Calculated properties

Crystal, System, Method, Remark, Result
amorphous Si40N40O20, Sn_Si center, HSE06, this method failed its lab check in oxides; a learned potential made the glass; the carrier often lies away from the defect, standard deviation over sites of the transition level above valence band (+1/0) 0.30 eV
amorphous Ta28.57O71.43, H_O center, HSE06, this method failed its lab check; a learned potential made the glass, standard deviation over sites of the transition level above valence band (+1/0) 0.29 eV; standard deviation over sites of the transition level above valence band (0/-1) 0.45 eV; standard deviation over sites of the transition level above valence band (+1/-1) 0.21 eV
amorphous La18.18Si18.18O63.64, C_i center, HSE06, this method failed its lab check; a learned potential made the glass; often metastable, standard deviation over sites of the transition level above valence band (+1/0) 0.50 eV
amorphous Ge33.33O66.67, Hf_Ge center, HSE06, this method failed its lab check; a learned potential made the glass, standard deviation over sites of the transition level above valence band (+1/0) 0.29 eV
amorphous Hf12.5Al25O62.5, Lu_Hf center, HSE06, this method failed its lab check; a learned potential made the glass, standard deviation over sites of the transition level above valence band (0/-1) 0.28 eV
amorphous Hf16.67Si16.67O66.67, Cu_i center, HSE06, this method failed its lab check; a learned potential made the glass; the carrier often lies away from the defect, standard deviation over sites of the transition level above valence band (+3/+2) 0.12 eV
amorphous Nb28.57O71.43, Pb_Nb center, HSE06, this method failed its lab check; a learned potential made the glass, standard deviation over sites of the transition level above valence band (0/-1) 0.53 eV; standard deviation over sites of the transition level above valence band (-1/-2) 0.33 eV; standard deviation over sites of the transition level above valence band (-2/-3) 0.34 eV; standard deviation over sites of the transition level above valence band (-1/-3) 0.33 eV; standard deviation over sites of the transition level above valence band (0/-3) 0.13 eV
amorphous Al40O60, Mg_Al center, HSE06, this method failed its lab check; a learned potential made the glass; the carrier often lies away from the defect, standard deviation over sites of the transition level above valence band (0/-1) 0.27 eV
amorphous La40O60, F_O center, HSE06, this method failed its lab check; a learned potential made the glass; the carrier often lies away from the defect, standard deviation over sites of the transition level above valence band (+1/0) 0.17 eV; standard deviation over sites of the transition level above valence band (0/-1) 0.19 eV; standard deviation over sites of the transition level above valence band (+1/-1) 0.15 eV
"amorphous indium-gallium-zinc-oxygen (14.3 at.% In, 14.3 at.% Ga, 14.3 at.% Zn and 57.1 at.% O)", tellurium substituting for indium (Te_In), HSE06, this method failed its lab check; a learned potential made the glass; often metastable, standard deviation over sites of the transition level above valence band (+1/0) 0.31 eV
amorphous Al25Si12.5O62.5, F_O center, HSE06, this method failed its lab check; a learned potential made the glass; HSE06 spreads holes too much in silica; the carrier often lies away from the defect, standard deviation over sites of the transition level above valence band (+1/0) 0.42 eV